Computed values

Calculations on an O atom (bonded to 2 Si at 1.61 to 1.65 Å with an angle of 153°; 3.2 Å from the defect's centre; 0.4 Å into the amorphous SiO2 from the interface) at interstitial O (charge 0; 0.3 Å into the Si from the interface) in a stack of SiO2/Si(110) with PBEsol ΔSCF on HSE06 geometries (remark: atoms' shifts narrowly missed their lab check; one small model of the interface) yield a core-level O 1s binding-energy shift (relative to the same atom without the defect) of -0.01 eV, an initial-state part of the O 1s shift (relative to the same atom without the defect) of -0.02 eV and a final-state (screening) part of the O 1s shift (relative to the same atom without the defect) of 0.01 eV.